DFT results

Compound, Symmetry, Case, Functional, Remark, Result
B2 CoHf, #221, -, DFT (r2SCAN), -, net magnetic moment μ 0.5 μB/atom
monoclinic B4 N3 P1, #8, -, DFT (r2SCAN), -, effective mass of electrons 0.36 mₑ
rhombohedral B2 Na1 Nb1 O6, #148, -, N12, doubtful, effective mass of electrons 1.38 mₑ
tetragonal Cs2 F3 K1, #139, -, DFT (PBEsol), doubtful, directional harmonic mean hole mass ⟨1/mh*⟩⁻¹ 5.720 mₑ
orthorhombic Al1 Ca1 Ga1 Zn2, #44, -, DFT (LDA), -, E_form -0.4 eV per atom
C38-type manganese aluminum germanide, -, at p = 5 GPa, PET-OMat-S (machine-learned potential), without LO-TO splitting, highest-frequency Γ mode without LO–TO splitting 343 1/cm
zircon-type scandium orthovanadate, #141, -, GAM, -, E_form -2.5 eV per atom
K2AgIrCl6, P-3m1, -, hybrid DFT (HSE06), -, V/N 29 Å³/atom
Mn2HgSeTe2, Cm, -, HSE12s, not the ground state, calculated band-gap energy 1.2 eV
monoclinic ordered LaTe0.25Se0.75At, #8, -, HSE06+D3(BJ), -, E_form -2.0 eV per atom
hexagonal Ag2 Pt1 Zn1, #187, cell parameters taken from PtAuAg2, SOGGA, -, calculated band-gap energy 0.0 eV
triclinic Br1 Cd1 Cl5 K1 Sb1, #1, -, HISS, -, calculated lowest direct bandgap 4.559 eV
monoclinic Ga2 Pt1 Rh3, #10, under biaxial strain of +2% in the (001) plane, DFT (r2SCAN), -, calculated band-gap energy 0.0 eV
tetragonal B1 Co2 Si1 Y1, #107, -, r2SCAN+rVV10, -, electronic density of states near the Fermi level (within about 0.2 eV) 0.399 states/eV per atom
monoclinic Br1 Cl4 I1 Tl2 Zr1, #8, under biaxial strain of +1.5% in the (001) plane, DFT (PBEsol), -, elastic strain energy 1.067 meV atom⁻¹; average in-plane stress (tensile positive) 0.358 GPa
Nb2Ag, C2/m, -, hybrid DFT (HSE06), -, calculated band-gap energy 0.0 eV